- rhombohedral Ca2ScNbO6 (space group No. 146), element: O, temperature: 1200, vacancies: 2: PET-MAD, by classical dynamics Arrhenius barrier E_act for O diffusion at a vacancy fraction of 2% on O sites, by MD with a universal ML force field 0.50 eV
- Y2Ni2O7 (space group Fd-3m), element: O, temperature: 1200, vacancies: 2: PET-MAD, by classical dynamics Arrhenius barrier E_act for O diffusion at a vacancy fraction of 2% on O sites, by MD with a universal ML force field 0.87 eV
- rhombohedral Ca2LaNbO6 (space group No. 146), element: O, temperature: 1200, vacancies: 2: PET-MAD, by classical dynamics Arrhenius barrier E_act for O diffusion at a vacancy fraction of 2% on O sites, by MD with a universal ML force field 0.64 eV